Computed values

r²SCAN+D3(BJ)-ATM gives rutile titanium dioxide (applied [110]–[001] shear of +5.4%) an E(ε) − E(0) of 12.16 meV per atom and a tangential stress of 6.968 GPa.
r²SCAN+D3(BJ) predicts that MgAu2F8 [C2/m, #12] (ε_biax = -4.5% in the (001) plane, all other strains zero) has an E(ε) − E(0) of 31.25 meV per atom and an average in-plane normal stress (+ tensile, − compressive) of -9.430 GPa.